Computed values

CN adsorbed on Al/Ru-terminated RuAl(110), supercell area of 1.01 nm² by RPBE//rev-vdW-DF2 (remark: not checked against measurements) -> mean formation energy per adsorbate (1.0 per nm², against CH4(g), NH3(g) and H2(g)) 2.37 eV, mean formation energy per adsorbate (3.0 per nm², against CH4(g), NH3(g) and H2(g)) 2.38 eV, mean formation energy per adsorbate (3.9 per nm², against CH4(g), NH3(g) and H2(g)) 2.37 eV, mean formation energy per adsorbate (5.9 per nm², against CH4(g), NH3(g) and H2(g)) 2.46 eV, mean formation energy per adsorbate (7.9 per nm², against CH4(g), NH3(g) and H2(g)) 2.61 eV, mean formation energy per adsorbate (9.9 per nm², against CH4(g), NH3(g) and H2(g)) 2.99 eV
CN adsorbed on the θ-phase CuAl2 (101) surface, Al/Cu-terminated, supercell area of 1.41 nm² by rev-vdW-DF2 (remark: not checked against measurements; the surface itself rearranges; lies above a mixture of thinner and denser layers in rev-vdW-DF2) -> mean formation energy per adsorbate (2.8 per nm², against CH4(g), NH3(g) and H2(g)) 2.38 eV
adsorbed NH on the (100) surface of rhodium, supercell area of 1.16 nm² by optB88-vdW//rev-vdW-DF2 (remark: the surface itself rearranges) -> mean formation energy per adsorbate (12.0 per nm², against NH3(g) and H2(g)) 0.28 eV, mean formation energy per adsorbate (13.8 per nm², against NH3(g) and H2(g)) 0.36 eV
layer of adsorbed CH3C on aluminum-terminated Ni2Al3 (10-11), supercell area of 1.21 nm² by r2SCAN+rVV10//rev-vdW-DF2 (remark: not checked against measurements; the surface itself rearranges; a forced packing, past saturation) -> mean formation energy per adsorbate (9.9 per nm², against CH4(g) and H2(g)) 2.55 eV
adsorbed HCOO on the (100) surface of iridium, supercell area of 1.19 nm² by r2SCAN+rVV10//rev-vdW-DF2 (remark: at best metastable in rev-vdW-DF2; a forced packing, past saturation) -> mean formation energy per adsorbate (11.8 per nm², against H2O(g), CH4(g) and H2(g)) 2.53 eV
an adlayer of atomic Si on Al/Cu-terminated η2-CuAl(001) (axes b < c < a), 1.23 nm² cell by optB88-vdW//rev-vdW-DF2 (remark: not checked against measurements; lies above a mixture of thinner and denser layers in rev-vdW-DF2) -> mean formation energy per adsorbate (8.1 per nm², against SiH4(g) and H2(g)) 0.04 eV
adlayer of CH on the Al-terminated (110) surface of D0₂₃-type ZrAl3, supercell area of 1.47 nm² by RPBE//rev-vdW-DF2 (remark: not checked against measurements; lies above a mixture of thinner and denser layers in rev-vdW-DF2) -> mean formation energy per adsorbate (2.0 per nm², against CH4(g) and H2(g)) 1.70 eV